DFT results

[DD-PBE0] interstitial F in amorphous Ga-Zn-O with an Ga/Zn atomic ratio of 5/1, fluoride site at q = -1, F–Ga bond lengths 1.93 and 1.93 Å, Fermi level at the CBM, referenced to ½F₂ (remark: a learned potential made the glass; not checked against measurements; one site in one model): formation energy in charge state -1 = -4.03 eV
[rev-vdW-DF2] MoF₂ adsorbed on Mo(110) already carrying 3.6 F adatoms per square nanometre, 1.12 nm² surface supercell (remark: this method missed its lab check on clean surfaces): energy of formation from Mo(s), HF(g) and H₂(g) = -1.97 eV, adsorption energy difference from the bare surface (positive if weaker) = -0.05 eV
[HISS] oxygen vacancy near the interface of silicon (001) with Al₂O₃, 6.7 Å into the amorphous Al2O3 from interface 1, the upper (001) face of Si against Al2O3, at a site bonded to 3 Al, Fermi level at the VBM of Si, against O2 molecules (remark: one site in one model; not checked against measurements): defect formation energy in charge state 0 = 5.94 eV
[rev-vdW-DF2] Co/Si-terminated CoSi₂(110) with adsorbed SiHI₂ (remark: this method missed its lab check; some starts fell apart, so it may be short-lived): formation energy relative to HI(g), SiH₄(g) and H₂(g) = -2.96 eV
[r²SCAN] N_O in amorphous In-Ga-Zn-O (In:Ga:Zn = 2:1:1), O site with Ga–O = 1.87 Å and In–O = 2.05, 2.14 Å before defect formation, E_F = E_CBM, chemical potentials from ½N₂ and ½O₂ (remark: a learned potential made the glass; not checked against measurements, and a related check on crystals missed; one site in one model; the holes would rather be in the valence band): formation energy in charge state +1 = 5.73 eV
[r2SCAN+rVV10//rev-vdW-DF2] CHCHC adsorbed on Rh(111) precovered with 4.0 I per nm², 1.01 nm² cell (remark: the same calculation in rev-vdW-DF2 missed its lab check on clean surfaces; the slab's lower magnetic state isn't used): E_f (vs. CH₄(g), H₂(g)) = 3.97 eV, adsorption energy difference from the bare surface (positive if weaker) = 0.65 eV
[PBEsol on r2SCAN geometries] amorphous Cu₅₀Ta₅₀ with an Cu vacancy, mean across local environments, one per site (remark: not checked against measurements; a learned potential made the glass; only 2 sites gave a value; sites were chosen for an easy hop of the host's atom): energy to form the vacancy, with the removed Cu atom placed in bulk Cu = 1.16 eV
[rev-vdW-DF2] adsorbed CH₂CH on Ru(0001) (remark: this method missed its lab check): E_f (vs. CH₄(g), H₂(g)) = 1.21 eV